Computed values

[HSE06] C10H18N2S2 (C2/c): theoretical smallest direct band-gap energy Eg,dir = 2.70 eV, theoretical fundamental gap including spin–orbit effects = 2.67 eV
[r²SCAN] FeRu3Si2 (P4/mmm): real part ε1 of the complex permittivity for 633 nm light = 8.8, imaginary part of the dielectric function at 633 nm = 20
[r2SCAN + spin-orbit coupling] Na3TiF7 (Cm): r2SCAN-calculated gap including spin-orbit effects = 4.50 eV
[HSE06] Ca3EuSb2O (I4mm): theoretical smallest direct band-gap energy Eg,dir = 1.02 eV
[r²SCAN] MnGeOSe (P2_1/c): ΔEf = -1.0 eV per atom
[r2SCAN+U] NaTlNiF6 (P-31c): mean Na Bader volume = 8.4 Å^3, mean Tl Bader volume = 15.6 Å^3, mean Ni Bader volume = 8.8 Å^3, mean F Bader volume = 15.2 Å^3
[HSE06] AlTa3S6 (P6_3/mcm): theoretical smallest direct band-gap energy Eg,dir = 0.98 eV, theoretical fundamental gap including spin–orbit effects = 0.12 eV, theoretical lowest direct energy gap with spin–orbit effects = 0.98 eV
[r2SCAN+U] ZnFe5O8 (I-4m2): bulk/shear modulus ratio = 2.64, speed of longitudinal sound waves = 7.27 km/s, shear sound velocity = 3.65 km/s, average sound velocity = 4.09 km/s, Debye temp. = 550 K, minimum lattice thermal conductivity = 1.7 W m-1 K-1